Computed values

[ωB97M-V//r2SCAN+rVV10] hydroxylated α-cristobalite SiO2(101) with 4.9 single silanols per nm², reaction O-GaEt2* + H2O → O-GaEt(OH)* + C2H6 (co-reactant's ligand exchange; following O-H* + GaEt3 → O-GaEt2* + C2H6; the grafted Ga is bonded to one O and one OH of the surface), surface supercell of 1.63 nm² (remark: not checked against measurements): adsorption energy prior to reaction, negative for binding = -0.84 eV, reaction energy from separated reactants to separated products = -0.57 eV, energy of the separated products relative to the separated reactants, at the best site found = -1.09 eV, reaction energy ΔE, separated reactants → adsorbed products (before desorption) = -0.77 eV, desorption energy E_des (gaseous product) = 0.20 eV